Calculated properties

NbCrTe5 (P21/m), (001) surface, 20.1 Å film / PBEsol / workfunction: 4.57 eV
Ti3Ge2 (1 0 0) (#127), 10.1 Å thick film / PBEsol / mean density of states in a window of roughly ±0.2 eV centred on EF: 1.150 states/eV per atom
CaMn6As4 (P-6m2), neutral Ca-on-As antisite (9-fold site), 33-atom cell, from the pure elements / BEEF-vdW (remark: not the ground state; doubtful: it includes the strain energy of another functional's geometry) / E_f: 4.09 eV
PbBi2Po4 (R-3m), sheet, 1 layer / rVV10 / computed bandgap: 0.44 eV
Cs2ZnSi (0 1 0) (#63), 15.5 Å thick film / HSE12s (remark: doubtful: it includes the strain energy of another functional's geometry) / E_surf: 0.33 J/m2
SnGe2 (I41/amd), (101) surface, 8.2 Å film, hydrogen-capped / LDA / surface formation energy with respect to the bulk and H2 molecules: 0.215 J/m2
CdZn3Se2Te2 (#160) / PBEsol0 / computed maximum gap around the Fermi energy: 1.994 eV / computed energy separation between the highest filled and lowest empty states: 1.994 eV
ZrNi2Ge3 (#139), Ge-site Si (7-fold site), substituted fraction x = 1/12 / PBEsol / mean density of states in a window of roughly ±0.4 eV centred on EF: 0.406 states/eV per atom
ordered Sc0.875Ga0.125N (#12), neutral N vacancy (site 3 of 4), 32 atoms per supercell / HSE06 / computed maximum gap around the Fermi energy: 0.715 eV / computed energy separation between the highest filled and lowest empty states: 0.000 eV
ScHfIrPd (#216), neutral Hf-on-Ir antisite defect, 32-site supercell, all Δμ = 0 relative to the elemental phases / MS1 (remark: doubtful: it includes the strain energy of another functional's geometry) / E_f: 3.36 eV
Nb4V2C3 (#157) / PBEsol / ΔEf: -0.49 eV per atom
Mg6NiO8 (#225), neutral interstitial Li, 60 atoms per supercell / TASK / total spin magnetic moment of the cell: 0.994 μB / maximum site-projected spin moment: 0.832 μB
CoMg8 (#189) / PET-OMat-S (machine-learned potential) / elastic stiffness constant C44: 20.63 GPa / largest normal-mode wavenumber at the simulation cell's Brillouin-zone center: 255.8 cm⁻¹ / Voigt-Reuss-Hill Poisson ratio ν_VRH: 0.275 / vL (polycrystal): 5.268 km/s / polycrystalline shear wave velocity: 2.935 km/s / Debye temperature (elastic): 353.4 K
FeCo2B (Pnma), (010) surface, 16.3 Å film / HISS (remark: doubtful) / workfunction: 4.05 eV
In6AsSb5 (#5), As-site Se, substituted fraction x = 1/4 / r²SCAN / lattice constant a: 6.499 Å / lattice constant b: 19.49 Å / c-axis length: 6.502 Å / mean dopant-site bond length (CN = 4): 2.808 Å / relative change in volume per atom: 0.693 %
α-cristobalite GeO2 (#92), Ge-site Ir, substituted fraction x = 1/8 / OFR2 (remark: doubtful: it includes the strain energy of another functional's geometry) / substitution energy E_sub: 5.44 eV